{"compound": "amorphous InGaZnO4 (cooled at 270 K/ps)", "system": "O atom (bonded to 2 In, 1 Ga and 1 Zn at 1.85 to 2.40 Å), defect-free, quenched sample 8", "method": "LAK on r2SCAN geometries", "remark": "such values missed their lab check; a learned potential made the glass; the sign means little, as η is near 1", "quadrupole coupling C_Q of ¹⁷O [MHz]": -3.49}